DFT results

When trigonal BeSiN2 in No. 156 is calculated with PET-OMAD-S (machine-learned potential), the ΔE relative to Pca21 is 56.11 meV/atom.